First-principles data

Task: estimate the r2SCAN+rVV10 result for Mo(110) in contact with HfSiO₄(100) (remark: this method failed a lab check: a work of adhesion's change between two substrates).
Answer: ideal work of separation (W_sep) 1.26 J m⁻², work of adhesion W_ad (at most 2γ_metal) 1.26 J m⁻² and equilibrium contact angle 129 °

Q: What does r2SCAN+rVV10 with HSE06 band edges give for P63/mmc LaSeF(0001) on P63/mmc MoTe2(0001)?
A: The valence band offset (LaSeF relative to MoTe₂) is 0.522 eV and the conduction band offset (LaSeF relative to MoTe₂) is 1.76 eV.

Q: What does r2SCAN+rVV10 with HSE06 band edges give for Im-3m Mo(110) on Pnma LaBO3(100) (remark: this method failed a lab check: a barrier's change between two metals on one substrate)?
A: The n-type barrier height is 2.46 eV and the p-type barrier height is 4.27 eV.

Task: estimate the r2SCAN+rVV10 result for orthorhombic CaTi₂O₄(001)/B1 MgO(100).
Answer: shortest interatomic distance across the interface 1.99 Å and interfacial dipole 1.01 eV

Task: estimate the r2SCAN+rVV10 result for Na(110) in contact with NaTaO₃(120) (remark: this method failed a lab check: a work of adhesion's change between two substrates).
Answer: ideal work of separation (W_sep) 0.640 J m⁻², work of adhesion W_ad (at most 2γ_metal) 0.526 J m⁻² and equilibrium contact angle 0 °

Q: What does r2SCAN+rVV10 with HSE06 band edges give for Cmcm Sr2Ta2O7(010) on I-42d CuGaSe2(110)?
A: The valence band offset (Sr₂Ta₂O₇ relative to CuGaSe₂) is -3.17 eV and the conduction band offset (Sr₂Ta₂O₇ relative to CuGaSe₂) is -0.176 eV.

Task: estimate the r²SCAN result for Ni₃ZnSi₂ (P1).
Answer: calculated electronic band gap 0.00 eV

Q: What does r2SCAN+rVV10 give for cubic Lu₂Ti₂O₇(110)/cubic Rb₂PtCl₆(110)?
A: The separation work is 0.561 J m⁻², the shortest interatomic distance across the interface is 2.84 Å and the interfacial dipole is -0.208 eV.